GaN, layered hexagonal, buckling suppressed by constraint, Cr dopant on 25% of cation sites, relaxed lattice parameters and positions (zero stress), one Ga36Cr12N48 SQS, no configurational averaging by DFT-r2SCAN (remark: not checked against measurements; a structure has almost no gap, so the k-mesh may be too coarse; an electronic state is unsure) -> relative energy (wurtzite phase = 0) 281.3 meV per formula unit
zinc blende Al0.67Sc0.33N with Zn on 8.33% of the cation sites and Hf on 8.33% of the cation sites, stress-free, one quasi-random Al24Sc16Hf4Zn4N48 cell by r2SCAN+rVV10 (remark: not checked against measurements) -> relative energy (wurtzite phase = 0) 121.5 meV per formula unit
cubic zinc-blende ZnO with Si substituted on 2.08% of the cation sites and 2.08% of the cation sites left vacant for charge compensation, relaxed lattice parameters and positions (zero stress), one Zn46SiO48 SQS, no configurational averaging by DFT-r2SCAN (remark: not checked against measurements) -> relative energy (wurtzite phase = 0) 19.9 meV per formula unit
rock salt-type GaN:Ca,Sn (12.5% Ca, 12.5% Sn, relative to all cations), relaxed lattice parameters and positions (zero stress), one Ga36Ca6Sn6N48 SQS, no configurational averaging by DFT-PBEsol (remark: the same calculation in r2SCAN+rVV10 missed its lab check) -> relative energy (wurtzite phase = 0) 529.1 meV per formula unit
Mg+Zr co-substituted AlN in the zinc blende structure (cation site fractions: Mg 12.5%, Zr 12.5%), relaxed lattice parameters and positions (zero stress), one Al36Mg6Zr6N48 SQS, no configurational averaging by DFT (LDA) (remark: not checked against measurements) -> relative energy (wurtzite phase = 0) 113.3 meV per formula unit
zinc blende polymorph of Zn0.67Mg0.33O with an anion-site Se fraction of 8.33%, relaxed lattice parameters and positions (zero stress), one Zn32Mg16O44Se4 SQS, no configurational averaging by DFT (LDA) (remark: not checked against measurements) -> relative energy (wurtzite phase = 0) 21.9 meV per formula unit
Mg-Sn co-doped h-BN-like GaN (25% Mg, 25% Sn of cation sites), constrained to be planar, relaxed lattice parameters and positions (zero stress), one Ga24Mg12Sn12N48 SQS, no configurational averaging by DFT-r2SCAN (remark: not checked against measurements) -> relative energy (wurtzite phase = 0) 290.5 meV per formula unit
zinc blende Zn0.67Mg0.33O with Sc on 8.33% of the cation sites and compensating vacancies on 4.17% of the cation sites, stress-free, one quasi-random Zn26Mg16Sc4O48 cell by r2SCAN+rVV10 (remark: not checked against measurements) -> relative energy (wurtzite phase = 0) 61.6 meV per formula unit
Be-Ge co-doped h-BN-like AlN (12.5% Be, 12.5% Ge of cation sites), constrained to be planar, relaxed lattice parameters and positions (zero stress), one Al36Be6Ge6N48 SQS, no configurational averaging by DFT-PBEsol (remark: not checked against measurements) -> relative energy (wurtzite phase = 0) 257.7 meV per formula unit